DFT results

When an O atom (bonded to 1 In, 1 Ga and 1 Zn; 3.51 Å from the defect) at interstitial H (charge +1; as a hydroxyl; nearest metals In at 2.6 Å, In at 2.7 Å, In at 2.8 Å, Ga at 2.8 Å and Zn at 2.9 Å) in InGaZnO4 (amorphous, quench rate = 270 K/ps) is calculated with HSE06 on r2SCAN geometries (remark: such values missed their lab check; a learned potential made the glass; includes a lasting rearrangement of the glass), the quadrupole coupling C_Q of ¹⁷O is 4.82 MHz.
We ran PBEsol on r2SCAN+rVV10 geometries on an isolated slab with 8 metal-atom layers built from bulk P21/c Hf0.5Zr0.5O2 in the (110) orientation (hafnium and zirconium occupying alternate planes, 5 H2O added to each face of the 38 Å² cell) (remark: the same calculation in r2SCAN+rVV10 missed its lab check) and found that its surface energy (mean of both faces, relative to the crystal and free H2O at 0 K) is -0.95 J/m2 and its energy change from the bare film (per H2O taken up, negative if favorable) is -1.144 eV.
We ran r2SCAN meta-GGA on B-substituted wurtzite Al0.67Sc0.33N (16.7% cation-site substitution) ((0001) thin film under +3% biaxial strain, one quasirandom Al24Sc16B8N48 supercell, monodomain state) (remark: not checked against measurements) and found that its elastic constant C11 is 241 GPa, its elastic constant C12 is 114 GPa, its elastic constant C13 is 114 GPa, its elastic constant C33 is 159 GPa and its elastic constant C44 is 109 GPa.
When the transition state of the gas-phase reaction MoO2Br2 + SiCl(OSiH3)3 → MoO(OSi(OSiH3)3)Br2Cl (singlet path; second reactant: a molecular model of a chloride; surface modeled: silica) is calculated with ωB97X-D3(BJ) (remark: another of the model's groups binds in the highest saddle, which may lie too low), the Si-Cl distance (breaking bond) is 2.30 Å, the Si-Cl Mayer bond order (breaking bond) is 0.62, the Mo-Cl distance (forming bond) is 2.49 Å, the Mo-Cl Mayer bond order (forming bond) is 0.67, the Si-O distance (forming bond) is 1.91 Å and the Si-O Mayer bond order (forming bond) is 0.56.
When Sc-substituted wurtzite AlN (41.7% cation-site substitution) (uniform switching path through layered-hexagonal, (0001) film, ε_biax = +2%, one quasirandom Al28Sc20N48 cell) is calculated with DFT (PBEsol), the spontaneous polarization (half the charge switched along c) is 73.8 μC/cm².
We ran r2SCAN ΔSCF on r2SCAN+rVV10 geometries on an Al atom (bonded to 2 C and Cl, and to 2 Ru and Al of the surface) of intact adsorbed AlMe2Cl on clean RuAl(110) (coverage = 1.00/nm2) (remark: its lab check passed, but had no case like this; its calibration, in a metal, may not carry over; at best metastable, as a reacted form is lower) and found that its core-level Al 2p3/2 binding energy (from the Fermi level, calibrated to one measured line) is 72.94 eV.
We ran HSE06 ΔSCF on r2SCAN+rVV10 geometries on an N atom (in a molecule with no bond to the surface; bonded to 2 C; accepting an H bond from O) of intact adsorbed 1,2,4-triazole on low-cristobalite SiO2 (101) facet terminated by single silanols at 4.9/nm² (coverage = 0.61/nm2) (remark: not checked against measurements) and found that its core-level N 1s binding-energy shift (relative to N bonded to 2 C in gaseous triazole) is 0.44 eV.
We ran LAK on r2SCAN geometries on an O atom (bonded to 2 In and 1 Ga; to 2 In, 1 Ga and 1 Zn without the defect; 2.05 Å from the defect) at interstitial H (charge +1; as a hydroxyl; nearest metals Ga at 2.4 Å, In at 2.5 Å, Zn at 2.8 Å, Ga at 2.9 Å and In at 3.4 Å) in amorphous In-Ga-Zn-O (In:Ga:Zn = 2:2:1) (remark: such values missed their lab check; a learned potential made the glass) and found that its quadrupole coupling C_Q of ¹⁷O is 4.02 MHz.
We ran ωB97M-V/SMD//B3LYP-D4 on the intermediate in the aqueous cleavage of the Si-H bond of Si(SiH3)(NH2)(OH)-H (a cluster model of silicon with nitrogen) by OH⁻ (3 further explicit waters, etchant at 1 mol/L, associative path; at this point: adduct) and found that its Si-H Wiberg bond order (bond to the leaving group) is 0.84, its intrinsic atomic orbital charge on the central Si is 1.19 e and its intrinsic atomic orbital charge on the leaving H is -0.23 e.
We ran PBE0-D3(BJ)//ωB97X-D3(BJ) on Se⁺ production in the gas phase through e⁻ + SeBr → Se⁺ + Br + 2e⁻ (remark: not checked against measurements) and found that its thermochemical threshold energy at 0 K is 12.17 eV.
We ran harmonic transition-state theory on optB88-vdW//rev-vdW-DF2 on the loss of one CH3C(CH2)CH3 ligand from Ta(CH3C(CH2)CH3)(CH3)3Cl* to form Ta(CH3)3Cl* and CH3C(CH2)CH3* on aluminum-terminated Al3Ta(110) (remark: the same calculation in rev-vdW-DF2 missed its lab check on barriers) and found that its log10 of the forward rate constant in s⁻¹ (200 °C) is 10.5, its log10 of the forward rate constant in s⁻¹ (300 °C) is 11.0, its log10 of the forward rate constant in s⁻¹ (400 °C) is 11.4 and its log10 of the backward rate constant in s⁻¹ (300 °C, per site at unit coverages) is -1.3.
When Sb_{Ga} in β-Ga2O3 in No. 12 (oct. Ga site, uncharged, defect conc. 1E20/cm³, direction-averaged) is calculated with HSE06 (partly with r2SCAN force constants) + T-matrix and Boltzmann transport (remark: the same calculation in r2SCAN missed its lab check), the lattice thermal conductivity at 200 K is 18.6 W/(m K), the lattice thermal conductivity at 400 K is 9.57 W/(m K) and the lattice thermal conductivity at 600 K is 6.62 W/(m K).
When Ce-substituted Pca2₁ HfO2, 12.5% of cation sites (zero external stress, random alloy modelled by one Hf28Ce4O64 SQS) is calculated with DFT-LDA, the lattice constant a is 5.218 Å, the lattice constant b is 5.032 Å and the lattice constant c is 5.060 Å.
We ran r2SCAN meta-GGA on P on Si's site in C54 TiSi2 in Fddd (remark: not checked against measurements) and found that its relaxation volume is -1.4 Å³, its slope of the formation energy with tensile biaxial strain in the (001) plane is 10 meV/% and its slope of the formation energy with tensile strain under uniaxial stress along [100] is 5 meV/%.
We ran HSE06 hybrid DFT on a vacancy of Ga next to interstitial F in wurtzite GaN in P63mc (charge -1, spin 1/2, about C1 symmetry, nucleus: Ga with 4 N at 1.93 to 1.95 Å, 1.93 Å from the atom with the most spin) (remark: the isotropic part lacks core polarization) and found that its isotropic ⁶⁹Ga hyperfine coupling a is -96.3 MHz and its axial ⁶⁹Ga hyperfine coupling b (A∥ = a + 2b) is 3.31 MHz.
When an O atom (bonded to 3 Al at 1.72 to 2.00 Å; 1.9 Å from the defect's centre; 2.9 Å into the amorphous Al2O3 from the interface at the N face (000-1) of GaN) at interstitial H (charge +1; 3.5 Å into the amorphous Al2O3 from the interface at the N face (000-1) of GaN) in a stack of Al2O3/GaN(0001) interface is calculated with PBEsol ΔSCF on HSE06 geometries (remark: atoms' shifts narrowly missed their lab check; one small model of the interface; the glass has partly ordered; includes a wider rearrangement of the stack), the core-level O 1s binding-energy shift (relative to the same atom without the defect) is 0.61 eV, the initial-state part of the O 1s shift (relative to the same atom without the defect) is 0.74 eV and the final-state (screening) part of the O 1s shift (relative to the same atom without the defect) is -0.13 eV.
We ran ωB97M-V//ωB97X-D3(BJ) on the gas-phase dissociation SiI(NMe2)3⁺ → SiI(NMe2)2⁺ + NMe2 (remark: not checked against measurements) and found that its dissociation energy at 0 K is 2.17 eV.
When O at an interstitial site in amorphous In-Zn oxide (In:Zn = 1:2 at. ratio) (mean over 3 sites with 2 In + 2 Zn around the defect's anion, Fermi level at the conduction band minimum, against ½O2) is calculated with HSE06 hybrid DFT (remark: a learned potential made the glass; not checked against measurements, and a related check on crystals missed), the formation energy (charge -2) is -0.48 eV.
We ran r2SCAN meta-GGA on orthorhombic InPd2 in No. 62 (DFT-r2SCAN optimised structure, b0 < a0 < c0) and found that its mean Fermi velocity is 7.26 ×10⁵ m/s.
When H_{i} in antiferrodistortive TiSrO3 (charge +1, atom: O with 1 H at 0.97 Å, 2 Ti at 2.11 Å and 4 Sr at 2.65 to 3.03 Å, 1.0 Å from the defect) is calculated with HSE06 ΔSCF on r2SCAN geometries (remark: such values missed their lab check), the core-level O 1s binding-energy shift (relative to the same site in the perfect crystal) is 2.18 eV and the core-level O 1s binding-energy shift (relative to the mean over O's sites in the perfect crystal) is 2.18 eV.
When SiMe2Cl2 adsorbed on hydroxylated anatase TiO2(001), with 4.7 terminal OH per nm² (intact molecule, surface coverage 0.78 nm^-2) is calculated with RPBE-D3//r2SCAN+rVV10 (remark: not checked against measurements; the real surface's reconstruction is left out), the adsorption energy (negative if bound) is -0.35 eV.
We ran CCSD(T)//ωB97X-D3(BJ) on the gas-phase dissociative ionization e⁻ + SnMeI3 → SnI3 + CH3⁺ + 2 e⁻ (remark: not checked against measurements) and found that its thermochemical threshold energy at 0 K is 12.45 eV.
We ran detailed balance with unit sticking on RPBE//rev-vdW-DF2 on adsorbed Al(N(CH3)2)2F on the Al-terminated (110) surface of γ-TiAl (remark: the same calculation in rev-vdW-DF2 missed its lab check on binding energies) and found that its log10 of the desorption rate constant in s⁻¹ (200 °C) is 3.9, its log10 of the desorption rate constant in s⁻¹ (300 °C) is 6.7 and its log10 of the desorption rate constant in s⁻¹ (400 °C) is 8.6.
When antipolar orthorhombic Hf0.5Zr0.5O2 (space group Pbca) in which lanthanum and titanium substitute for 6.25% and 3.12% of the cations, respectively, and 1.56% of the oxygen sites are left empty to compensate (zero external stress, random alloy modelled by one Zr15Hf14La2TiO63 SQS) is calculated with DFT-LDA (remark: not checked against measurements), the energy relative to the polar Pca21 phase is -10.6 meV per formula unit.